Calculated properties

SrMnRhO6 (P312), for T = 300 K
functional: DFT-r2SCAN
phonon thermal conductivity (κph): 6.4 W/(m K)
lattice thermal conductivity κl in the absence of isotopic disorder: 6.4 W/(m K)
polycrystalline lattice thermal conductivity (100 nm grain size): 4.9 W/(m K)
lattice component of thermal diffusivity: 2.7 mm²/s
volumetric heat capacity at constant volume: 2.39 MJ/(m³ K)
Cv-weighted anharmonic phonon linewidth as % of frequency: 1.4